Calculated properties

a collision-limit estimate on PBE0-D3(BJ) gives the gas-phase reaction SnH3Et → SnH2Et + H (remark: not checked against measurements) a log10 of an upper bound on the high-pressure rate constant in s⁻¹ (200 °C) of -17.0, a log10 of an upper bound on the high-pressure rate constant in s⁻¹ (300 °C) of -11.1 and a log10 of an upper bound on the high-pressure rate constant in s⁻¹ (400 °C) of -6.9.